Computed values

According to r2SCAN, fcc Cu(111) dosed at random with O to 7.9 atoms/nm² and then annealed (mean of 2 samples, 89 Å² surface cell) has a mean Cu-O bond length between added atoms and the substrate of 1.92 Å.